r2SCAN predicts that manganese(II) carbonate (P2/c) (remark: not the ground state) has a largest local magnetic moment (spin contribution) of 4.419 Bohr magnetons. As measured, MnCO3 (calcite, R-3c) has an ordered moment of 5 μB (for Mn). rVV10 gives a sheet of ZrGeSSe3 (Cmc21) (1 layer) a computed E<sub>g</sub> of 1.1 eV.